Calculated properties

## Zn₃LaCd₂ (P6/mmm), in the Mg₂LaZn₃ lattice
GGA-PBEsol results
phonon-limited basal-plane resistivity at room temperature: 120.7 micro-ohm cm
phonon-limited resistivity along the c axis at room temperature: 62.58 micro-ohm cm
electron-phonon coupling strength λ: 1.663
electron MFP at room temperature: 2.383 nm

## TaNbSi3C5 (P3m1), at 4.5 GPa
r²SCAN results
phonon-limited basal-plane resistivity at room temperature: 124.2 micro-ohm cm
phonon-limited resistivity along the c axis at room temperature: 620.6 micro-ohm cm
electron-phonon coupling strength λ: 1.458
electron MFP at room temperature: 1.803 nm

## CuSrSi (P4/nmm)
GGA-PBEsol results
phonon-limited basal-plane resistivity at room temperature: 19.80 micro-ohm cm
phonon-limited resistivity along the c axis at room temperature: 137.8 micro-ohm cm
electron-phonon coupling strength λ: 0.397
electron MFP at room temperature: 6.470 nm

## Ni₆GeSi₂ (P6̄)
r²SCAN results
phonon-limited basal-plane resistivity at room temperature: 19.46 micro-ohm cm
phonon-limited resistivity along the c axis at room temperature: 12.84 micro-ohm cm
electron-phonon coupling strength λ: 0.233
electron MFP at room temperature: 10.15 nm

## AlW₂ (I4/mcm)
r²SCAN results
phonon-limited basal-plane resistivity at room temperature: 74.61 micro-ohm cm
phonon-limited resistivity along the c axis at room temperature: 28.86 micro-ohm cm
electron-phonon coupling strength λ: 0.591
electron MFP at room temperature: 3.495 nm

## Mo₃TaNb₄ (P4/mmm)
r²SCAN results
phonon-limited basal-plane resistivity at room temperature: 8.567 micro-ohm cm
phonon-limited resistivity along the c axis at room temperature: 12.90 micro-ohm cm
electron-phonon coupling strength λ: 0.539
electron MFP at room temperature: 8.005 nm

## ZnHfAl (I4mm), in the MgHfZn lattice
r²SCAN results
phonon-limited basal-plane resistivity at room temperature: 24.26 micro-ohm cm
phonon-limited resistivity along the c axis at room temperature: 38.35 micro-ohm cm
electron-phonon coupling strength λ: 0.599
electron MFP at room temperature: 4.778 nm

## CuAgCa (P4/nmm), in the CaMgCu lattice
GGA-PBEsol results
phonon-limited basal-plane resistivity at room temperature: 7.490 micro-ohm cm
phonon-limited resistivity along the c axis at room temperature: 20.61 micro-ohm cm
electron-phonon coupling strength λ: 0.161
electron MFP at room temperature: 20.26 nm

## NbTaGe (I4mm), in the TaNbSn lattice
GGA-PBEsol results
phonon-limited basal-plane resistivity at room temperature: 44.05 micro-ohm cm
phonon-limited resistivity along the c axis at room temperature: 25.97 micro-ohm cm
electron-phonon coupling strength λ: 0.510
electron MFP at room temperature: 4.264 nm

## Zr₂TaC₃ (P4/nmm)
GGA-PBEsol results
phonon-limited basal-plane resistivity at room temperature: 34.81 micro-ohm cm
phonon-limited resistivity along the c axis at room temperature: 37.65 micro-ohm cm
electron-phonon coupling strength λ: 0.643
electron MFP at room temperature: 5.511 nm

## Mo2Zn (P-3m1), on the lattice of Mo2Al
r²SCAN results
phonon-limited basal-plane resistivity at room temperature: 9.822 micro-ohm cm
phonon-limited resistivity along the c axis at room temperature: 14.88 micro-ohm cm
electron-phonon coupling strength λ: 0.261
electron MFP at room temperature: 12.67 nm

## Lu₂SbTe (R3m), in the Y₂SbTe lattice
r²SCAN results
phonon-limited basal-plane resistivity at room temperature: 93.89 micro-ohm cm
phonon-limited resistivity along the c axis at room temperature: 568.9 micro-ohm cm
electron-phonon coupling strength λ: 0.905
electron MFP at room temperature: 2.150 nm